DFT results

* monoclinic Sc4BiAsSe2 (space group P2/m, No. 10), neutral arsenic monovacancy (VAs), 32-atom supercell, referenced to the pure elements: DFT (LDA) (remark: doubtful: it includes the strain energy of another functional's geometry) formation enthalpy 3.81 eV